DFT results

derived from G0W0 from HSE06 run on delta-WO3 finished: G0W0 correction to the HSE06 band gap = 0.50 eV
derived from G0W0 from HSE06 run on YRhW3O12 (R-3), start: HSE06 finished: G0W0 correction to the HSE06 band gap = 0.95 eV
derived from G0W0 from HSE06 run on monoclinic Na5Cd4ReO10 (C2/m), start: HSE06 finished: G0W0 correction to the HSE06 band gap = 0.67 eV
derived from G0W0 from HSE06 run on hexagonal In3As5F12 (P63mc), start: HSE06 finished: G0W0 correction to the HSE06 band gap = 1.76 eV
derived from G0W0 from HSE06 run on orthorhombic Ca2ZnO3 (Cmc21) finished: G0W0 correction to the HSE06 band gap = 1.03 eV
derived from G0W0 from HSE06 run on tetragonal Cs2Ba2Te3 (I4/mmm) finished: G0W0 correction to the HSE06 band gap = 0.89 eV
derived from G0W0 from HSE06 run on tetragonal Ag2HgZnF4 (I-42m) finished: G0W0 correction to the HSE06 band gap = 1.24 eV
derived from G0W0 from HSE06 run on Na2CdSiO4 (Pc) finished: G0W0 correction to the HSE06 band gap = 1.72 eV
derived from G0W0 from HSE06 run on Na15Sn4ReO18F2 (P-1) finished: G0W0 correction to the HSE06 band gap = 1.39 eV
derived from G0W0 from HSE06 run on Cs10MoAs14O3SI2 (P1), start: HSE06 finished: G0W0 correction to the HSE06 band gap = 1.13 eV
derived from G0W0 from HSE06 run on rhombohedral In3As4Br9 (R3m), start: HSE06 finished: G0W0 correction to the HSE06 band gap = 0.86 eV
derived from G0W0 from HSE06 run on Li2HgZnI4 (I-42m) finished: G0W0 correction to the HSE06 band gap = 1.22 eV
derived from G0W0 from HSE06 run on rhombohedral KGa3Te8Cl12 (R32), start: HSE06 finished: G0W0 correction to the HSE06 band gap = 0.92 eV
derived from G0W0 from HSE06 run on triclinic K4Pt5I6Cl12 (P-1), start: HSE06 finished: G0W0 correction to the HSE06 band gap = 1.07 eV
derived from G0W0 from HSE06 run on tetragonal Ba2TiO4 (I4/mmm) finished: G0W0 correction to the HSE06 band gap = 0.69 eV
derived from G0W0 from HSE06 run on O3-NaCoO2 (R-3m) finished: G0W0 correction to the HSE06 band gap = 0.19 eV